crystal	space group	system	method	remark	result
monolayer MoS2, after replacing 8.6 S per nm² by F	-	1.40 nm² cell	HSE06//r²SCAN+rVV10	a rebuilt layer, which a real surface needn't reach	valence band maximum of the slab relative to vacuum -6.05 eV; CBM of the slab vs. vacuum -4.80 eV
bare Cu(111) slab	-	reaction [C2H3O2]* + AlMe2(OiPr) → Me* + [C2H3O2]AlMe(OiPr)* (AlMe2(OiPr) = isopropoxodimethylaluminium) at a full inhibitor layer of acetic acid (bound by AcOH → C2H3O2* + ½ H2; 6.7 per nm²), less one molecule per cell,, lateral cell area: 1.48 nm²	optB88-vdW//r²SCAN+rVV10	not checked against measurements	transition-state level, with the zero of energy at the separated reactants -0.62 eV; barrier height measured from the adsorbed state 0.60 eV; reaction energy with the products still adsorbed, referenced to the separated reactants -2.10 eV
CH2CHCHC* on Rh(111)	-	-	rev-vdW-DF2	-	net QTAIM charge on the adsorbate -0.34 e; adsorption-induced work function change at a coverage of one adsorbate per 1.01 nm² -0.63 eV; maximum harmonic vibrational wavenumber of the adsorbate 3083 1/cm
non-crystalline InGaZnO4 formed by cooling at 270 kelvin per picosecond	-	O atom (neighbours Ga at 1.85 Å (which has 4 O), Ga at 1.87 Å (4 O), In at 2.25 Å (3 O); 2.93 Å from the defect) at an O vacancy holding one H (charge 0; as H on metal; the missing O was bonded to 2 In and 1 Zn; nearest metals In at 1.8 Å, In at 2.0 Å, In at 2.6 Å, Ga at 3.2 Å and Ga at 3.3 Å)	r2SCAN meta-GGA	not checked against measurements; a learned potential made the glass; this form is never the stable one in HSE06	contact hyperfine parameter for O-17 -73.3 MHz; ¹⁷O hyperfine principal value (smallest in magnitude) -62.4 MHz; oxygen-17 principal hyperfine parameter A of intermediate magnitude -62.5 MHz; largest-magnitude principal value of the ¹⁷O hyperfine tensor -95.2 MHz
wurtzite AlN alloyed with Zn and V at 25% and 12.5% of the cation sites, respectively	-	zero pressure, one Al30Zn12V6N48 SQS	r²SCAN+rVV10	the same calculation in HSE06 missed its lab check	calculated electronic band gap (counting any defect levels) 0.2 eV
amorphous HfO2 with 6.7 OH per nm²	-	reaction O-H* + HfCp(NMe2)3 → O-Hf(C5H5)(NMe2)2* + HNMe2 (HfCp(NMe2)3 = (cyclopentadienyl)tris(dimethylamido)hafnium) at a full inhibitor layer of isopropanol (bound by iPrOH + OH* → C3H7O* + H2O; 5.0 per nm²), 1.19 nm² cell	HSE06-D3(BJ)//r²SCAN+rVV10	not checked against measurements; a surface atom is drawn up, over an unknown barrier; from a constrained structure, not a true saddle; one patch of a glass that a learned potential made	transition-state level, with the zero of energy at the separated reactants 5.83 eV; barrier height measured from the adsorbed state 6.63 eV; ΔE‡ shift of the TS level by the inhibitor (inhibited − uninhibited, best site on each) 7.57 eV
α-Al2O3	R-3c	P on Al's site, charge 0, C3 symmetry	r2SCAN meta-GGA	-	⟨d(P–O)⟩ (defect P, 3 neighbors, 80-site cell, 1 k-point) 1.734 Å; total spin magnetic moment 0 μ_B
gas-phase dissociative ionization e⁻ + HfCpH → HfCp + H⁺ + 2 e⁻	-	-	PBE0-D3(BJ)//ωB97X-D3(BJ)	not checked against measurements; a ground state's spin is unsure; a structure keeps a stray imaginary mode	thermochemical threshold at 0 K 16.64 eV
gaseous CoF(OH)⁻	-	triplet, anion of: fluoro(hydroxo)cobalt	ωB97X-D3(BJ)	-	Co–F distance 1.824 Å; Co–O distance 1.836 Å; θ(F–Co–O) 176 deg
the gas-phase reaction Rh(hfac)(chd) + H2 → RhH(chd) + Hhfac	-	chd: 1,3-cyclohexadiene, hfac: hexafluoroacetylacetonato	ωB97M(2)//PBE0-D3(BJ)	not checked against measurements	enthalpy change of the reaction at 298 K 217.4 kJ mol⁻¹
Σ59 (7-13)[11-2] symmetric tilt grain boundary in fluorite CoSi2	-	-	r2SCAN meta-GGA	a lower structure may exist	minimum Co–Co separation 2.70 Å; shortest Co–Si interatomic distance 2.18 Å; minimum Si–Si separation 2.36 Å
dissociation of adsorbed SiBr2N(CH3)2 into SiBrN(CH3)2* and Br* on Si-terminated NbSi2(10-12)	-	-	rev-vdW-DF2	-	Si-Br separation at the saddle point for the dissociating bond 2.84 Å; transition-state imaginary-mode wavenumber with immobile slab atoms, sign dropped 48 1/cm; Bader charge on the adsorbate in the transition state (net) -0.81 e; zero-point energy correction to the forward activation energy -0.03 eV
amorphous-phase Ta2O5	-	reaction Ta-O + NH3 → Ta-NH2 + H-O of one molecule with one Ta-O bond, bond selected as typical, Ta–O distance 2.07 Å, first shell of 6 O for the attacked Ta and 3 Ta for the leaving O, Ta–O–Ta angles involving the bond 106°, 106°	r²SCAN+rVV10	this method missed its lab check on reaction energies; a learned potential made the glass; other bonds change too; the search is unsure in glasses with a metal; the attacked bond doesn't fully break	energy change on reaction, starting from the free gas and the gas-free glass (negative when favoured) 1.46 eV
gaseous MgCl(NCO)	-	name: chloro(isocyanato)magnesium	ωB97X-D3(BJ)	-	Hirshfeld charge q(Mg) 0.80 e; Hirshfeld charge q(Cl) -0.35 e; Hirshfeld charge on the isocyanato ligand -0.45 e
the Σ7 (41-50)[0001] symmetric tilt grain boundary in hcp Zr	-	-	RPBE	the same calculation in r2SCAN missed its lab check; a lower structure may exist; may depend on the cell's size; the boundary is a wide layer	γ_GB 0.518 J/m²
IrGa2	Cmcm	at the r2SCAN equilibrium geometry, lattice constants ordered a < c < b	PBEsol + Boltzmann transport with a constant relaxation time	the same calculation in r2SCAN missed its lab check on Hall coefficients for a constant mean free path; the mean Hall coefficient's sign depends on the scattering that is assumed; so anisotropic that a polycrystal's value can lie far from the mean	ordinary Hall coefficient for B ∥ a and ω_cτ ≪ 1 at 295 K (R_H < 0 for electrons) -6.21 ×10⁻¹⁰ m³/C; 295 K ordinary Hall coeff. (low field, B along b, − for electrons, + for holes) 3.02 ×10⁻¹⁰ m³/C; weak-field ordinary Hall constant at 295 K for a c-axis field (positive if hole-like) 2.76 ×10⁻¹⁰ m³/C; ordinary Hall effect (OHE) coefficient averaged over orientations at 295 K (weak field, negative for electrons) -0.143 ×10⁻¹⁰ m³/C
the aqueous cleavage of the Hf-N bond of Hf(NH2)3-NHHf(NH2)3 (a cluster model of a nitrogen-rich nitride of Hf) by HF2⁻	-	3 further explicit waters, etchant at 1 mol/L, a path on which the metal first binds the new group	ωB97M-V/C-PCM//B3LYP-D4	this method missed its lab check; includes the metal's uptake of water; the metal may hold too few waters; forms with a further bridge, which can be much lower, were left out	Gibbs free energy of the fourth transition state (Hf-N bond cleavage) relative to the separated reactants at 25 °C -335.0 kJ mol⁻¹; G(product complex) − G(separated reactants) at 25 °C -413.5 kJ mol⁻¹
reaction Ti(N(CH3)2)3(Cp)* + H* → Ti(N(CH3)2)2(Cp)* + HN(CH3)2* on Si-terminated C54-TiSi2(111)	-	-	optB88-vdW//rev-vdW-DF2	this method puts whole depositions too far uphill	reaction energy E_rxn, non-interacting separate adsorbates -0.68 eV
4H-carborundum	-	Zr substituting for C, 4H phase, Zr displaced from the quasi-cubic C site on relaxation, +1 charge state with 1 unpaired spin, 1×10²⁰ defects per cm³, without phonon-electron scattering	r²SCAN + T-matrix and Boltzmann transport	this method missed its lab check on dopants that give free carriers; the defect's scattering is probably a little low; leaves out scattering by the defect's spin or reorientation	κ_lat perpendicular to c at 300 K 136 W/m·K; lattice thermal conductivity along the c axis at 300 K 128 W/m·K
Mo/N-terminated β-Mo2N(001) with adsorbed CH3NCH	-	-	rev-vdW-DF2	this method missed its lab check	formation energy referenced to gas-phase CH4, NH3 and H2 1.02 eV
organosilicate glass (SiCOH) with CH3/Si = 1 (Si22C22O33H66 model)	-	reaction Si-CH3 + HCl → Si-Cl + CH4 of one molecule with one Si-CH3 bond, at one 1.85 Å bond picked for a low product, with the attacked Si bonded to 2 O and 2 C, and the leaving C to 3 H and 1 Si at angles of 110°, 111° and 112° to the bond, at the transition state	r²SCAN+rVV10	the glass is a bond-switching model	imaginary normal-mode frequency with the remainder of the glass matrix immobilized 253 1/cm; Si···C separation of the attacked centre and the leaving atom 2.24 Å; Si–Cl distance (attacked atom to the molecule's Cl) 2.93 Å; distance of the transferred hydrogen atom from the molecule's chlorine atom 1.87 Å; distance between the leaving C and the transferred H 1.21 Å
disilicon dinitride oxide	Cmc2_1	H interstitial adjacent to B substituting for Si, charge +1, spin 1/2, about C1 symmetry, nucleus: Si with 1 O at 1.61 Å and 3 N at 1.70 to 1.82 Å, 1.82 Å from the atom with the most spin	DD-PBE0 on HSE06 geometries	the isotropic part lacks core polarization	²⁹Si a_iso 27.6 MHz; anisotropic ²⁹Si hyperfine constant b (A∥ = a + 2b) 0.39 MHz
gas-phase dissociative electron attachment e⁻ + GaH3(SMe2) → GaH3⁻ + Me2S	-	-	ωB97M-V//ωB97X-D3(BJ)	not checked against measurements	thermochemical threshold at 0 K 0.46 eV
gaseous ZrMeCl3⁻	-	doublet, anion of: trichloro(methyl)zirconium	ωB97X-D3(BJ)	-	Zr–C distance 2.255 Å; centre-to-ligand Zr–Cl distance 2.439 Å; smallest C–Zr–Cl bond angle 96 deg; largest C–Zr–Cl bond angle 126 deg; minimum Cl-Zr-Cl angle 103 deg; largest angle subtended at Zr by two Cl atoms 135 deg